DFT results

With DFT-HSE06, we obtain for Y2FeNiGe4 [Amm2, #38] (remark: doubtful: it includes the strain energy of another functional's geometry) an enthalpy of formation of -0.48 eV per atom.

Calculations on InSbTe3 [P2/m] with r2SCAN+D4 (remark: doubtful: it includes the strain energy of another functional's geometry) yield an enthalpy of formation of -0.26 eV per atom.

With MACE-MPA-0 (machine-learned potential), we obtain for Co4Ni [C2/m, #12] an enthalpy of formation of 0.01 eV per atom.

Calculations on Ag4TeSe5 [I4/m, #87] with WC yield an enthalpy of formation of -0.05 eV per atom.

With MACE-MPA-0+D3(BJ) (machine-learned potential), we obtain for La4PbGeI4 [C2/m, #12] an enthalpy of formation of -1.42 eV per atom.

Calculations on LiCuAlGaSe4 [I-4, #82] with PET-MAD-S 1.6 (machine-learned potential) yield an enthalpy of formation of -0.90 eV per atom.

Calculations on Pd2Au7CuSn6 [Pm, #6] with optB88-vdW (remark: doubtful: it includes the strain energy of another functional's geometry) yield an enthalpy of formation of -0.04 eV per atom.

With HSE06+D3(BJ), we obtain for La4MoSeS2Te8 [Cm, #8] (remark: doubtful: it includes the strain energy of another functional's geometry) an enthalpy of formation of -1.07 eV per atom.